First-principles data

At the PET-MAD-S 1.6 (machine-learned potential) level, Cu3NbSe3S [R3m] shows a volume per atom of 22.2 Å³/atom.
According to r2SCAN, SnSiO4 [Cmmm] (-1% uniaxial strain along [100]) has an energy relative to the unstrained structure of 1.473 meV/atom and a uniaxial stress (tension positive) of -4.466 GPa.
At the PBEsol level, In4Ga3Sb6As [R3m] shows an E_form of -0.09 eV/atom.
According to SCAN, LaYSc2O6 [Pm] (remark: doubtful: it includes the strain energy of another functional's geometry) has an E_form of -3.79 eV/atom.
According to PET-OMAD-S (machine-learned potential), LiMg14SbO16 [P4/mmm] (-1.5% biaxial strain in the (110) plane) has a volume per atom of 9.6 Å³/atom.
According to PBEsol, NaCuO [I4/mmm] (-1% biaxial strain in the (001) plane) has an electron effective mass of 0.62 m₀.
At the r2SCAN level, W3NbS6Se2 [P3m1] (remark: doubtful) shows a near-Fermi-level density of states (DOS, window half-width ≈ 0.4 eV) of 0.190 states/eV per atom.
At the PET-MAD-S 1.6 (machine-learned potential) level, CaCd2As2 [P-3m1] shows an elastic stiffness c44 of 25.80 GPa, a polycrystalline Poisson's ratio ν (Hill average) of 0.258, a polycrystalline longitudinal sound velocity of 4.031 km s⁻¹, a polycrystalline shear wave velocity of 2.303 km s⁻¹ and a Debye temperature (elastic) of 263.4 K.